DFT results

WC run on monoclinic Na3LiTa2Nb2O12 (space group No. 8) (remark: doubtful: it includes the strain energy of another functional's geometry) finished: energy of mixing ΔE_mix (reference states: Li2TaNbO6 and Na2TaNbO6, both in space group Amm2) = 2.103 meV atom⁻¹